Compound  Space group  Case  Functional  Remark  Enthalpy of formation [eV atom⁻¹]  experiment
tetragonal Hf2CN  P4/mmm, #123  -  PET-OMAD-S (machine-learned potential)  -  -1.6  -
orthorhombic Cu2NiPt  Pmm2, #25  -  MACE-MPA-0 (machine-learned potential)  -  -0.1  -
ordered Mo0.75W0.25Te2  -  nanosheet  rSCAN  doubtful: it includes the strain energy of another functional's geometry  -0.3  -
cubic YLa3Se4  Pm-3m, #221  -  PET-OMAD-S (machine-learned potential)  -  -1.9  -
alpha-NiS  P63/mmc  -  GGA-PBEsol  -  -0.4  formation enthalpy -0.481 eV/atom (NiAs type, 298 K)
orthorhombic AlGa2As3  Imm2, #44  -  r2SCAN meta-GGA  -  -0.5  -
monoclinic WNbSe4  C2/m, #12  -  r2SCAN+D3(BJ)  -  -0.8  -
monoclinic Sb3GaSeS3Te2  Cm, #8  -  vdW-DF-C09  -  -0.4  -